Simulation summary

r²SCAN gives Hf5Fe4Au (P4/mmm) (on the lattice of Ti5Fe4Au) a DOS within ~0.2 eV of E<sub>F</sub> of 0.370 states/eV per atom. rMS-RPBEl predicts that ZrS3 (Cmcm) (at 3 GPa) has a m<sub>e</sub>* of 0.74 m_e. r²SCAN predicts that Na<sub>3</sub>VTe<sub>4</sub> (P-43m) (at the lattice parameters of Ag<sub>3</sub>VTe<sub>4</sub>) has a m<sub>e</sub>* of 1.62 m_e. PBEsol gives ordered Fe<sub>3</sub>Sn<sub>0.5</sub>Si<sub>0.5</sub> (P4/mmm) (uniaxially strained by +2.4% along [110]) an average lateral strain of -1.059 %. evGW0@PBEsol gives La2ZnPtO6 (R-3) a calculated VBM–CBM gap of 3.48 eV. vdW-DF3-opt2 predicts that ZrNb<sub>2</sub>MoS<sub>8</sub> (P3m1) has a formation energy per atom of -1.22 eV/atom. PBEsol predicts that TaNi<sub>2</sub>B<sub>4</sub> (Immm) has a min. optical phonon freq. at Γ (imag. as negative) of 139.8 cm^-1. r2SCAN+D4 gives C<sub>4</sub>H<sub>11</sub>NO<sub>2</sub> (P2<sub>1</sub>/c) (under 1.5 GPa pressure) a calculated VBM–CBM gap of 5.99 eV. r²SCAN predicts that HfPdAg (I4mm) (uniaxially strained by -1% along [110]) has a length of lattice vector a of 3.450 Å, a c-axis lattice parameter of 8.776 Å, a ρ<sub>calc</sub> of 12.49 g/cm^3, a ⟨d<sub>NN</sub>⟩ of 2.795 Å, a smallest first-neighbour distance of palladium of 2.768 Å and a largest Pd–ligand distance in the first coordination shell of 3.055 Å. HSE06 predicts that ordered Si<sub>0.5</sub>Ge<sub>2.5</sub>N<sub>4</sub> (Pm) has a length of lattice vector a of 7.945 Å, a unit-cell parameter b of 3.044 Å, a c-axis lattice parameter of 7.956 Å, a ρ<sub>calc</sub> of 5.009 g/cm^3, a ⟨d<sub>NN</sub>⟩ of 1.800 Å and a ∠(a, c) of the conventional cell of 119.9 deg. PBEsol+DMFT predicts that LaLuCu2O6 (R32) has a largest paramagnetic-state d-shell local moment at long times of 0.105 μB, a maximum instantaneous local moment of a d shell of 0.943 μB and a mass enhancement factor of 1.319. r²SCAN predicts that Cd<sub>8</sub>SeS<sub>3</sub>Te<sub>4</sub> (C2) has a calculated VBM–CBM gap of 1.12 eV.